O6 Sb1 Sc1 Zn2 (#146) by HSE12s -> computed band gap 4.81 eV
Al1 Hg1 Y2 (#123) by GGA-PBEsol -> bulk modulus 71 GPa